Formula	Method	Result
orthorhombic ZnGeN₂ (010) grown on α-SnWO₄ (010)	r2SCAN+rVV10 with HSE06 band edges	VBM of ZnGeN₂ relative to SnWO₄ -0.52 eV; CBM of ZnGeN₂ relative to SnWO₄ 0.97 eV
tetragonal ZnSiAs₂ (100) grown on tetragonal BaCu₂O₂ (001)	r2SCAN+rVV10 with HSE06 band edges	VBM of ZnSiAs₂ relative to BaCu₂O₂ 0.80 eV; CBM of ZnSiAs₂ relative to BaCu₂O₂ -0.09 eV